DFT results

Compound	Functional	Result
gas-phase reaction ScCl2(OEt) → ScCl2 + OEt	PBE0-D3(BJ)	Sc-O distance to the leaving ligand in the reactant 1.816 Å; total Wiberg-Mayer bond order to the leaving ligand 1.07; relaxed force constant of the bond that breaks 414 N/m; Bader charge on the leaving ligand in the reactant -0.61 e; electronic dissociation energy to unrelaxed fragments 491 kJ/mol
gas-phase reaction Sc(OAc)3 → Sc(OAc)2 + OAc	PBE0-D3(BJ)	Sc-O distance to the leaving ligand in the reactant 2.123 Å; total Wiberg-Mayer bond order to the leaving ligand 0.79; Bader charge on the leaving ligand in the reactant -0.73 e; electronic dissociation energy to unrelaxed fragments 592 kJ/mol